| Compound | Symmetry | Case | Functional | Remark | Result | lab value |
|---|---|---|---|---|---|---|
| hexagonal Ga2TeSe | No. 186 | -0.8% (0001) biaxial strain | r2SCAN+D3(BJ) | without LO-TO splitting | highest Γ-point phonon frequency 303 1/cm | - |
| B3 ZnO | - | - | r²SCAN | - | R(589 nm) 12.93 %; refractive index at 589 nm 2.053; extinction coefficient at 589 nm 0.333; refractive index at 193 nm 2.005; extinction coefficient at 193 nm 0.386 | ZnO (zincite, P63mc): refractive index 2 |
| Ca2Al2S5 | P-3m1 | - | LDA | - | calculated energy gap 1.6 eV | - |
| orthorhombic InGa3P2Sb2 | No. 35 | - | GGA-PBEsol | - | minimum optical phonon frequency ω_min at the Γ point (imaginary modes negative) 52.12 1/cm | - |
| BaSrLaBiO6 | Cm | - | rMS-RPBEl | - | calculated energy gap 2.4 eV | - |
| triclinic C18H8B2N4O4 | No. 2 | at 1 gigapascals | r2SCAN+D3(BJ) | doubtful | hole effective mass mh* harmonically averaged over directions 0.998 m0 | - |
| monoclinic PbBi2Te2Se2 | No. 10 | -3% strain applied along the [100] axis | rev-vdW-DF2 | - | cell volume per atom 32 Å³ per atom | - |
| Ca2Cu2Cr2TeS5 | Pm | - | PET-OMat-S (machine-learned potential) | - | E_form -0.9 eV per atom | - |
| Y5LiIn4 | P4/mmm | at 3 GPa | r²SCAN | - | N(E) within ~0.2 eV of EF 0.596 states/eV per atom | - |
| rhombohedral Hf5Ga2Ge3 | No. 166 | - | MACE-MPA-0 (machine-learned potential) | - | Hill shear modulus 31.24 GPa; Hill-averaged Young's modulus 84.24 GPa; elastic constant C11 106.1 GPa; elastic constant C12 72.58 GPa; elastic constant C13 93.97 GPa; elastic constant C33 133.8 GPa | - |
| cubic UPt4Cu | No. 216 | - | PET-OMat-S (machine-learned potential) | - | E_form -0.5 eV per atom | - |
| tetragonal Na2CdGeS4 | No. 121 | - | r²SCAN | - | calculated lowest direct band-gap energy E_dir 2.383 eV | - |